Task: estimate the RPBE-D3//r2SCAN+rVV10 result for GeH₄ on an unpassivated Si(100) wafer surface, p(2×2) with buckled dimers (not dissociated, surface concentration 0.85E14 cm-2) (remark: the same calculation in r2SCAN+rVV10 missed its lab check; at best metastable, as a reacted form is lower in r2SCAN+rVV10).
Answer: adsorption energy (negative if bound) -0.33 eV

Task: estimate the ωB97M-V//ωB97X-D3(BJ) result for gaseous SiFI2 (name: fluorodiiodosilyl radical) (remark: not checked against measurements).
Answer: vertical ionization energy 8.45 eV, vertical electron affinity 2.24 eV, adiabatic electron affinity 3.23 eV and anion vertical detachment energy 3.70 eV

Q: What does optB88-vdW//rev-vdW-DF2 give for CH₂CHCH₂(ads) on (Co,Si)-terminated CoSi(100) with SiCl(ads) already present at 8.5 nm⁻² (periodic surface cell of 1.17 square nanometres) (remark: the same calculation in rev-vdW-DF2 missed its lab check on clean surfaces; the program warned about an electronic state; an adsorbed state may be short-lived; the search may have missed a lower arrangement of the layer; it binds differently on the clean surface)?
A: The change in adsorption energy from the clean surface (positive if weaker) is 2.09 eV.

Task: estimate the transition-state theory on optB88-vdW//r2SCAN+rVV10 result for the reaction [C4H10O2Si]H* + HfCl4 → [C4H10O2Si]HfCl3* + HCl at a full inhibitor layer of butyltrihydroxysilane (bound by Si(nBu)(OH)3 + H* → SiC4H11O2* + H2O; 2.8 per nm²), less one molecule per cell, on amorphous SiO2 with 4.1 OH per nm² (1.45 nm² cell, gas at 10 Pa) (remark: not checked against measurements; one patch of a glass that a learned potential made; the slab has a lower form; with estimated vibrations).
Answer: log10 of the net rate per site in s⁻¹, ignoring competing reactions (150 °C) 4.1, log10 of the net rate per site in s⁻¹, ignoring competing reactions (250 °C) 4.1 and log10 of the net rate per site in s⁻¹, ignoring competing reactions (350 °C) 4.1

Task: estimate the rev-vdW-DF2 result for solid W(C2HF2N)(CO)5 (C2HF2N has SMILES [C-]#[N+]C(F)F) (hypothetical molecular crystal, P1̄, primitive cell containing 2 f.u., structure prototype: the Cr analog) (remark: this method missed its lab check on differences between like compounds; melting and decomposition are ignored; this method overstates metal-organics' vapor pressures, on average over tenfold; a very soft mode may overstate the entropy and pressure; this functional's sublimation energies depend on the pseudopotentials).
Answer: log10 of the vapor pressure in Pa (-50 °C) -1.4, log10 of the vapor pressure in Pa (0 °C) 2.4, log10 of the vapor pressure in Pa (25 °C) 3.8, log10 of the vapor pressure in Pa (50 °C) 5.0 and sublimation temperature at a vapor pressure of 1 Torr 269 K

Task: estimate the r2SCAN+rVV10 result for a 6-atom Ta cluster on Cu(111) (lowest form found, unreacted with the surface) (remark: this method missed its lab check; a larger cell may hold a lower, longer shape; rests on an intact structure that is metastable against reacting with the surface).
Answer: energy to split into adsorbed clusters of 3 and 3 atoms 3.28 eV

Task: estimate the GGA-PBEsol result for wurtzite AlN with Sr on 8.33% of the cation sites and Hf on 8.33% of the cation sites (stress-free, one quasi-random Al40Sr4Hf4N48 cell) (remark: the same calculation in r2SCAN+rVV10 missed its lab check).
Answer: optical permittivity perpendicular to c 5.14 and optical permittivity along c 5.39

Task: estimate the ωB97M-V//ωB97X-D3(BJ) result for the gas-phase dissociation InEt(hmds)⁺ → In(hmds)⁺ + C2H5 (hmds: bis(trimethylsilyl)amido) (remark: not checked against measurements).
Answer: dissociation energy at 0 K 2.58 eV

Q: What does optB88-vdW//rev-vdW-DF2 give for the reaction SiClN(C(CH3)(NCH3))(CH3)* → Me-amd* + SiCl* on Si-terminated MnP-type RhSi(011) (axes b < a < c) (Me-amd: N,N'-dimethylacetamidinate) (remark: the same calculation in rev-vdW-DF2 missed its lab check)?
A: The activation barrier from the adsorbed reactant is 0.70 eV.

Q: What does rev-vdW-DF2 give for PF₂(ads) → PF(ads) + F(ads) on Si-terminated Mo₃Si(110)?
A: The P-F distance in the transition state (breaking bond) is 1.85 Å, the magnitude of the transition state's imaginary frequency (rigid slab) is 185 cm-1, the net Bader charge on the adsorbate in the transition state is -0.84 e and the zero-point correction to the forward barrier is -0.03 eV.

Q: What does r2SCAN on r2SCAN+rVV10 geometries give for an N atom (in C8H24N4Ta; bonded to 2 C and Ta, and to Ru of the surface; one of 2 alike) of reacted Ta(NMe2)5 (split into C8H24N4Ta (on Al and Ru), C2H5N (on Al and Ru) and H (on Ru)) on bare, unpassivated (110) RuAl (surface coverage 1.00 nm⁻²) (remark: other products may be lower)?
A: The Bader charge of N (ground state) is -1.18 e, the Bader charge of N (with the core hole, counting its charge) is -1.17 e, the adsorbate's gain of Bader electrons with the core hole (which overstates the charge transfer) is 0.72 and the range of the initial-state N 1s shifts over the like atoms (highest less lowest) is 0.10 eV.

Task: estimate the rev-vdW-DF2 result for Cu(P(CH3)3)(acac) adsorbed on Al-terminated θ-CuAl2(001) (acac: acetylacetonate) (remark: a bond is so stretched that an adsorbate may be little more than its pieces).
Answer: shortest bond from adsorbate Cu to surface Al 2.42 Å, shortest bond from adsorbate O to surface Al 1.84 Å, shortest bond from adsorbate C to surface Al 2.08 Å, longest C-C bond length within the adsorbate 1.52 Å, longest C-O bond length within the adsorbate 1.52 Å and Cu-P bond length within the adsorbate 2.25 Å

Task: estimate the r²SCAN result for interstitial Fe in ZnInGaO4 (R3m).
Answer: distance from the Fe atom to its nearest neighbour, O (charge +2) 2.00 Å and distance from the Fe atom to its nearest neighbour, O (charge +1) 1.86 Å

Task: estimate the HSE06+D3(BJ)//r2SCAN+rVV10 result for Ta_4 cluster on 1L-WSe₂ (prior to any reaction with the substrate) (remark: the same calculation in r2SCAN+rVV10 missed its lab check).
Answer: energy of the heaped or upright form less the flat-lying form -0.94 eV

Task: estimate the r2SCAN+rVV10 result for a freestanding (010)-oriented ZrO₂ thin film 6 cation layers thick, cut from the ferroelectric orthorhombic Pca2_1 phase (polar c axis, coverage of 2 HF per 27 Å² on each face) (remark: not checked against measurements).
Answer: surface stress along the cell's 5.08 Å edge (positive if tensile) 0.99 N/m, surface stress perpendicular to the cell's 5.08 Å edge (positive if tensile) 1.88 N/m and magnitude of the shear surface stress along the cell's 5.08 Å edge 0.08 N/m

Q: What does LDA give for the polar Pca2₁ phase of ZrO₂ with 6.25 cat.% In and compensating vacancies on 1.56% of O sites (film orientation (001), biaxial strain +2%, alloy model: one Zr₃₀In₂O₆₃ SQS, domain state: single, tensor axes: 1 = long axis, 3 = P direction from the fluorite reference) (remark: not checked against measurements)?
A: The elastic constant C11 is 299 GPa, the elastic constant C22 is 359 GPa, the elastic constant C33 is 342 GPa, the elastic constant C23 is 117 GPa, the elastic constant C13 is 98 GPa and the elastic constant C12 is 105 GPa.

Task: estimate the r2SCAN+rVV10 result for the polar Pca2₁ phase of HfO₂ with 3.12 cat.% Ca and compensating vacancies on 1.56% of O sites ((111) film, +2% biaxial strain, one Hf₃₁CaO₆₃ SQS).
Answer: volume per cation site 34.04 Å³, mean polar displacement of the anions from their fluorite sites 0.257 Å and mean in-plane stress (positive if tensile) 6.8 GPa

Q: What does transition-state theory on rev-vdW-DF2//r2SCAN+rVV10 give for the reaction O-H* + AlH3(NEtMe2) → O-AlH2(NEtMe2)* + H2 (first ligand exchange) on hydroxyl-covered α-Al₂O₃(0001) surface bearing 15.3 bridging OH groups nm⁻² (1.37 nm² simulation cell) (remark: r2SCAN+rVV10 missed its lab check on barriers)?
A: The log10 of the rate constant of crossing the barrier in s⁻¹ (from the adsorbed state, 100 °C) is 5.3, the log10 of the rate constant of crossing the barrier in s⁻¹ (from the adsorbed state, 200 °C) is 6.9, the log10 of the rate constant of crossing the barrier in s⁻¹ (from the adsorbed state, 300 °C) is 7.9 and the log10 of the rate constant of crossing the barrier in s⁻¹ (from the adsorbed state, 400 °C) is 8.6.

Q: What does r²SCAN give for an O atom (bonded to 3 Ga; 3.48 Å from the defect) at an O vacancy holding two H (charge 0; as two H on metals; the missing O was bonded to 3 Ga; nearest metals Ga at 1.8 Å, Ga at 1.8 Å, Ga at 2.5 Å, Ga at 3.1 Å and Ga at 3.5 Å) in non-crystalline Ga₂O₃ (remark: not checked against measurements; a learned potential made the glass; with the core hole its sign may differ)?
A: The initial-state O 1s binding-energy shift (relative to its element's mean in the defect-free film) is 0.36 eV and the initial-state O 1s binding-energy shift (relative to the same atom without the defect) is 0.07 eV.

Task: estimate the RPBE result for Ru2NbAl (Fm-3m) (remark: not checked against measurements; it has a gap in HSE06, so may be no metal).
Answer: electron-phonon coupling constant λ 0.0587, transport electron-phonon coupling constant λ_tr 0.0590 and logarithmic average phonon energy ω_log 20.5 meV

Q: What does rev-vdW-DF2 give for CH₂NH(ads) → CH₂N(ads) + H(ads) on Al-terminated Al₃Ta(110) (remark: not checked against measurements)?
A: The reaction energy (each species adsorbed separately) is 0.18 eV.

Task: estimate the r²SCAN result for GaN (P63mc) (wurtzite structure, in tension along [10-10], other stresses relaxed).
Answer: distance between the Ga-N neighbours that the load stretches most (at 12.5% tensile strain) 2.088 Å, distance between the Ga-N neighbours that the load stretches most (at 15% tensile strain) 2.137 Å, distance between the Ga-N neighbours that the load stretches most (at 17.5% tensile strain) 2.203 Å, distance between the Ga-N neighbours that the load stretches most (at 20% tensile strain) 2.299 Å and distance between the Ga-N neighbours that the load stretches most (at 22.5% tensile strain) 2.578 Å

Q: What does PBEsol (partly with r2SCAN force constants) give for cubic carbon (Fd3̄m)?
A: The highest phonon frequency is 39.8 THz, the direction-averaged slow transverse sound speed is 11.8 km/s, the direction-averaged fast transverse sound speed is 12.5 km/s and the direction-averaged longitudinal sound speed is 18.1 km/s.

Q: What does r²SCAN give for a C interstitial (Cᵢ) in wurtzite aluminium nitride (N↑ − N↓ equivalent to 0 μB at q = +2 and 1 μB at q = +1, higher-lying local minimum at q = +2) (remark: such energies were too low in their lab check)?
A: The vertical emission energy if radiative (electron capture at charge +2) is 1.99 eV, the vertical photoionization energy (electron release from charge +1) is 4.59 eV, the vertical emission energy if radiative (hole capture at charge +1) is 0.32 eV and the vertical photoionization energy (hole release from charge +2) is 2.91 eV.

Task: estimate the HSE06+D3(BJ)//r2SCAN+rVV10 result for Ag_4 adsorbed on 4H-SiC(0001) precovered with 1 ML of H (one atop each topmost Si) (minimum-energy configuration found, non-reacted with the surface) (remark: the same calculation in r2SCAN+rVV10 missed its lab check).
Answer: binding energy per atom against isolated adatoms (positive if bound) 0.99 eV, binding energy per atom against free atoms (positive if bound) 1.37 eV and energy to split into adsorbed clusters of 2 and 2 atoms 1.00 eV

Q: What does r2SCAN+rVV10 give for the etch step (*Ge)2Si(OH)2 + H2O(g) + H2O(g) → (*Ge)Si(OH)3 + *GeH + H2O(g) (H2O breaking the Si-Ge back bond, with a second H2O as the proton's relay; once the site has reacted with 1 H2O) on Si₀.₅Ge₀.₅(100)-(2×1):H (one H per dimer atom) (site: Si, initial bonds: O 1.64 Å, O 1.65 Å, Ge 2.38 Å, Ge 2.39 Å, bond broken: 2.38 Å, cell area: 1.22 nm²) (remark: one random arrangement of the alloy; the saddle covers only part of the step)?
A: The zero-point correction to the activation barrier (from the adsorbed state) is -0.04 eV and the zero-point correction to the transition-state energy (relative to the separated reactants) is 0.17 eV.

Q: What does RPBE on rescaled r2SCAN geometries give for the Al-Al pair (Al on Mo's site) in Mo (Im-3m) (108-site supercell, 3.15 Å apart, on lattice sites 3.15 Å apart, sharing 4 host neighbours) (remark: the same calculation in r2SCAN missed its lab check on indium's pairs in Cu and Ag)?
A: The binding energy (positive if they attract) is -0.204 eV.

Task: estimate the scalar-relativistic MP2 result for a pair of neutral N and Sn atoms in vacuum (lowest potential curve found, separated-atom asymptote set to zero) (remark: not checked against measurements).
Answer: interaction energy (1.6 Å apart) -0.686 eV and interaction energy (1.8 Å apart) -1.872 eV

Task: estimate the optB88-vdW//r2SCAN+rVV10 result for tetrakis(ethylmethylamido)hafnium adsorbed on a full inhibitor layer of acetylacetone (enol) (bound by Hacac → C5H7O2* + ½ H2; 2.7 per nm²), less one molecule per cell, on clean tungsten (110) surface (1.48 nm² periodic slab model) (remark: not checked against measurements).
Answer: molecular adsorption energy (negative if bound) -1.23 eV

Q: What does GGA-PBEsol give for a 2-atom In cluster on TiN(111), with a full layer of O in the places of the next N (lowest form found, unreacted with the surface) (remark: the same calculation in r2SCAN+rVV10 missed its lab check; an idealized termination)?
A: The binding energy per atom against isolated adatoms (positive if bound) is -0.13 eV, the energy to detach one atom as an isolated adatom is -0.25 eV and the binding energy per atom against free atoms (positive if bound) is 2.61 eV.

Task: estimate the HSE06 on r2SCAN+rVV10 geometries result for P42/nmc-phase ZrO₂ whose cation sites are 3.12% Ba and whose O sites are 1.56% vacant, the vacancies compensating the dopant (lattice-matched to the polar phase's (111) plane under 0% biaxial strain, own minimum-energy orientation, cation disorder from a single Zr₃₁BaO₆₃ SQS) (remark: the same calculation in r2SCAN+rVV10 missed its lab check).
Answer: energy relative to the polar Pca21 film 27.8 meV per formula unit

Q: What does ωB97M-V//ωB97X-D3(BJ) give for the gas-phase dissociation AlCl2(OEt)⁺ → AlCl2 + OEt⁺ (rearranged) (remark: not checked against measurements)?
A: The dissociation energy at 0 K is 1.12 eV.